DFT results

* a-SiO2 (4.1 OH/nm²), band of the Si-O stretch of OH bonded to Si (the higher in wavenumber of 2 such; 2 modes per cell) at the reacting site after the step O-H* + SiMe3(NC4H8) → O-SiMe2(NC4H8)* + CH4, simulation cell of 1.5 nm²: r2SCAN+rVV10 (remark: such values missed their lab check in r2SCAN+rVV10; one small patch, and a learned potential made the glass; the product may have lower forms) harmonic wavenumber of the band's lowest mode 979 cm-1, harmonic wavenumber of the band's highest mode 1004 cm-1
* clean (100) face of silicon with p(2×2)-ordered buckled dimers, band of the Hf-Cl stretch of Cl bonded to Hf (mixed with the motion of the slab's own bonds; the lower in wavenumber of 2 such; 2 modes per cell) at the reacting site before the step HfCl3* → HfCl2* + Cl* (earlier: HfCl4 dissociates at its bond to Cl), simulation cell of 1.2 nm²: r2SCAN+rVV10 (remark: less sure, as it couples to atoms that were held) harmonic wavenumber of the band's lowest mode 326 cm-1, harmonic wavenumber of the band's highest mode 356 cm-1
* Si0.5Ge0.5(100)-(2×1), with one H on each dimer atom, band of the rock of CH3 bonded to N (mixed with the rock of CH3 bonded to C; the lower in wavenumber of 2 such; 6 modes per cell) at the reacting site after the step Si-H* + Hf(NEtMe)4 → Si-Hf(NEtMe)3* + HNEtMe, 1.2 nm² cell: r2SCAN+rVV10 (remark: one random arrangement of the alloy; the product may have lower forms) harmonic wavenumber of the band's lowest mode 1097 cm-1, harmonic wavenumber of the band's highest mode 1130 cm-1, harmonic wavenumber (as seen by a field normal to the surface) 1116 cm-1, harmonic wavenumber (as seen by a field parallel to the surface) 1106 cm-1
* (NH2 + H)/GaN(10-10) at full coverage (one NH2 atop each surface Ga, one H atop each surface N), band of the bend of NH bonded to three Ga (2 modes per cell) at the reacting site after the step N-H* + SiMe3(NMe2) → N-SiMe3* + HNMe2, simulation cell of 1.0 nm²: r2SCAN+rVV10 (remark: the product may have lower forms) harmonic wavenumber of the band's lowest mode 950 cm-1, harmonic wavenumber of the band's highest mode 973 cm-1